First-principles data

Q: What does r2SCAN+rVV10 on rescaled rev-vdW-DF2 geometries give for subsurface carbon occupying an interstitial position in Ru(10-10) (1.4 carbon atoms per nm², in the most stable of the sites lying up to 2.15 Å under the surface) (remark: the same calculation in rev-vdW-DF2 missed its lab check on pure metals)?
A: The absorption energy (C taken from gaseous CH4 minus 2 H2, negative if exothermic) is 2.39 eV and the energy relative to C on the surface is 0.80 eV.